Ge substituting for Ga (site 2 of 5) in InGa5As6 [P3m1] (1 in 20) was studied in GGA-PBEsol, where its theoretical energy separation between the highest filled and lowest empty states equals 0.000 eV.
Hf2CoNiPt2Si4 [Cm] was studied in PET-OMat-S (machine-learned potential), where its formation energy per atom equals -0.77 eV atom⁻¹.